DFT-PBEsol predicts that ordered Hf0.5Ti0.5Al (space group P4/mmm) has an E_form of -0.38 eV per atom. WC gives CsNaHgF6 (space group P312) (remark: doubtful: it includes the strain energy of another functional's geometry) an E_form of -1.75 eV per atom. DFT-r2SCAN gives Nb2N (diniobium nitride) (space group Pnnm) an E_form of -1.02 eV per atom. As measured, Nb2N (phase not stated) has a formation enthalpy of -248.6 kJ/mol (298 K). DFT-HSE06 gives K2HgSiSe4 (space group I-42m) an E_form of -0.87 eV per atom. PET-MAD-S 1.6 (machine-learned potential) gives GaAl2B2As5 (space group R3m) an E_form of -0.19 eV per atom. MACE-MPA-0 (machine-learned potential) gives Y3Ir2CuAl3 (space group P-62m) an E_form of -0.74 eV per atom. MACE-MPA-0 (machine-learned potential) gives CsNaMgO2 (space group C2/c) an E_form of -1.83 eV per atom. DFT-HSE06 gives Zr5TaAu2 (space group P-4m2) an E_form of -0.29 eV per atom. DFT-HSE06 gives palmierite-type strontium orthovanadate an E_form of -2.99 eV per atom. RPA@r²SCAN predicts that SrAlF6 (space group Fm-3m) has an E_form of -3.30 eV per atom. DFT (LDA) predicts that ordered MgMnS1.5Te0.5 (space group Pm) has an E_form of -0.78 eV per atom. DFT-r2SCAN predicts that RbAuS2 (space group P4/mbm) has an E_form of -0.72 eV per atom. r²SCAN+rVV10 gives Cd3Zn4Se7 (space group R3m) an E_form of -0.76 eV per atom. PET-OMat-S (machine-learned potential) predicts that K2PbSnAs2 (space group P3m1) has an E_form of -0.36 eV per atom. DFT-HSE06 gives Mo2Ru3Al (space group Cmmm) an E_form of -0.22 eV per atom. r²SCAN+rVV10 predicts that La3FeSn (space group P4mm) has an E_form of -0.36 eV per atom.